Simulation summary

Within MACE-MPA-0 (machine-learned potential), hexagonal NbAuAl (P6₃/mmc) is found to have a bulk modulus K of 149 GPa. Within PET-OMAD-S (machine-learned potential), hexagonal TaIrRh (P6₃/mmc) is found to have a bulk modulus K of 295 GPa. Within DFT (r2SCAN), orthorhombic CsCaHClF (Pmmm) is found to have a bulk modulus K of 32 GPa. Within PET-OMAD-S (machine-learned potential), monoclinic In₃Ga₅Al₂P₆As₄ (C2) is found to have a bulk modulus K of 68 GPa. monoclinic Ba₂InTe₄ (P2₁/m) was studied in DFT (PBEsol), where its bulk modulus K equals 28 GPa. Within hybrid DFT (HSE06), monoclinic FrAgSnCl₄F₂ (C2) is found to have a bulk modulus K of 8 GPa. Within PET-OMat-S (machine-learned potential), triclinic RbCaVI₅Cl (P1) is found to have a bulk modulus K of 9 GPa. Within DFT (r2SCAN), chalcopyrite AgTlS₂ is found to have a bulk modulus K of 54 GPa. Within SevenNet-0 (machine-learned potential), trigonal HfNb₂Ir₉ (P3̄m1) is found to have a bulk modulus K of 295 GPa. Within MACE-MPA-0 (machine-learned potential), orthorhombic BeHgZn₃Te₅ (Imm2) is found to have a bulk modulus K of 48 GPa. trigonal Ag₄Cu₅ (P3m1) was studied in DFT (PBEsol), where its bulk modulus K equals 139 GPa. Within DFT (PBEsol), tetragonal Sc₂Ag₃ (I4/mmm) is found to have a bulk modulus K of 98 GPa.